DFT results

When solid Yb(hmds)2(tmeda) (molecular crystal, SG C2/c, 2 f.u./primitive cell) is calculated with rev-vdW-DF2, the ⟨Yb–N⟩ is 2.426 Å, the shortest H···H contact between neighboring molecules is 2.20 Å, the shortest intermolecular C···H distance is 2.92 Å and the shortest C···C contact between neighboring molecules is 3.74 Å.